Calculated properties

Task: estimate the r2SCAN meta-GGA result for Hf2NbSn in P4/mmm.
Answer: ρ_calc 11.38 g/cm3, mean NN distance 2.988 Å, cell parameter a 3.603 Å, length of lattice vector c 6.390 Å and mean Sn-site bond distance (CN = 10) 3.077 Å

Task: estimate the HSE06 hybrid DFT result for ordered Rb₀.₅K₀.₅AgTe in P-3m1, no. 164.
Answer: ρ_calc 4.868 g/cm3, mean NN distance 3.104 Å, cell parameter a 4.814 Å, length of lattice vector c 10.12 Å and mean K-site bond distance (CN = 12) 3.693 Å

Task: estimate the DFT (PBEsol) result for Mn₂Co in P-3m1, no. 164 (remark: doubtful).
Answer: ρ_calc 8.396 g/cm3, mean NN distance 2.432 Å, cell parameter a 3.978 Å, length of lattice vector c 4.873 Å and mean Mn-site bond distance (CN = 8) 2.437 Å

Q: What does r2SCAN meta-GGA give for Ca2STe in R-3m?
A: The ρ_calc is 3.603 g/cm3, the mean NN distance is 2.976 Å, the cell parameter a is 4.263 Å, the length of lattice vector c is 21.07 Å and the mean Ca-site bond distance (CN = 6) is 3.027 Å.

Q: What does HSE06 hybrid DFT give for ordered Zn₀.₂₅Cd₀.₅Hg₀.₂₅S₀.₇₅Se₀.₂₅ in Pm, no. 6?
A: The ρ_calc is 5.539 g/cm3, the mean NN distance is 2.473 Å, the cell parameter a is 6.790 Å, the cell parameter along the b axis is 4.115 Å, the length of lattice vector c is 7.144 Å and the conventional unit-cell parameter β is 90.07 °.

Task: estimate the r2SCAN meta-GGA result for MgZr₃C in Pm-3m, no. 221.
Answer: ρ_calc 5.300 g/cm3, mean NN distance 2.489 Å, cell parameter a 4.597 Å and mean Zr-site bond distance (CN = 2) 2.298 Å

Q: What does r2SCAN meta-GGA give for In3GaNSb3 in R3m?
A: The ρ_calc is 5.809 g/cm3, the mean NN distance is 2.529 Å, the cell parameter a is 4.289 Å, the length of lattice vector c is 42.70 Å and the mean N-site bond distance (CN = 4) is 2.425 Å.

Q: What does r2SCAN meta-GGA give for InAl₂NAs₂ in Cm, no. 8?
A: The ρ_calc is 4.761 g/cm3, the mean NN distance is 2.155 Å, the cell parameter a is 12.69 Å, the cell parameter along the b axis is 3.744 Å, the length of lattice vector c is 5.322 Å and the conventional unit-cell parameter β is 113.4 °.

Task: estimate the r2SCAN meta-GGA result for LaRh₂Zn₄ in I4/mmm, no. 139.
Answer: ρ_calc 8.817 g/cm3, mean NN distance 2.589 Å, cell parameter a 6.493 Å, length of lattice vector c 5.416 Å and mean Zn-site bond distance (CN = 9) 2.724 Å

Q: What does r2SCAN meta-GGA give for CsInSe in C2/m, no. 12?
A: The ρ_calc is 4.333 g/cm3, the mean NN distance is 3.093 Å, the cell parameter a is 15.46 Å, the cell parameter along the b axis is 4.344 Å, the length of lattice vector c is 7.991 Å and the conventional unit-cell parameter β is 111.1 °.

Q: What does r2SCAN meta-GGA give for Ti₂V₂C₃N in Cmmm, no. 65?
A: The ρ_calc is 5.449 g/cm3, the mean NN distance is 2.042 Å, the cell parameter a is 6.019 Å, the cell parameter along the b axis is 8.363 Å, the length of lattice vector c is 2.999 Å and the mean V-site bond distance (CN = 6) is 2.116 Å.

Task: estimate the r2SCAN meta-GGA result for Ba₄Mg₂BiAsSb₂ in Pm, no. 6.
Answer: ρ_calc 5.027 g/cm3, mean NN distance 3.058 Å, cell parameter a 8.846 Å, cell parameter along the b axis 4.897 Å, length of lattice vector c 8.956 Å and conventional unit-cell parameter β 106.6 °

Task: estimate the r2SCAN meta-GGA result for InGa₃AsBi₃ in R3m, no. 160.
Answer: ρ_calc 6.820 g/cm3, mean NN distance 2.668 Å, cell parameter a 4.441 Å, length of lattice vector c 43.88 Å and mean Bi-site bond distance (CN = 4) 2.776 Å

Task: estimate the r2SCAN meta-GGA result for SrPdAg in P-6m2, no. 187.
Answer: ρ_calc 6.718 g/cm3, mean NN distance 2.890 Å, cell parameter a 4.611 Å, length of lattice vector c 4.053 Å and mean Pd-site bond distance (CN = 3) 2.662 Å

Task: estimate the r2SCAN meta-GGA result for LaLuS₂ in R-3m, no. 166.
Answer: ρ_calc 7.039 g/cm3, mean NN distance 2.757 Å, cell parameter a 3.900 Å, length of lattice vector c 20.31 Å and mean Lu-site bond distance (CN = 6) 2.691 Å

Q: What does r2SCAN meta-GGA give for CsCl-type CdO?
A: The ρ_calc is 8.744 g/cm3, the mean NN distance is 2.511 Å, the cell parameter a is 2.900 Å and the shortest interatomic distance involving Cd is 2.511 Å.
When CdO (rock-salt, Fm-3m) is measured, the density is 8.15 g/cm³.